{"compound": "bare Ir(111)", "system": "surface Ir atom (bonded to 9 Ir, and to C of the adsorbate; 0.1 Å above the adsorbate-free surface's top heavy atom) beside intact adsorbed HCHO, coverage 0.98 per nm²", "method": "r2SCAN+rVV10", "remark": "at best metastable, as a reacted form is lower", "shortest Ir–Ir bond length [Å]": 2.68, "longest Ir–Ir bond length [Å]": 2.78, "bond length between surface Ir and adsorbate C [Å]": 2.08}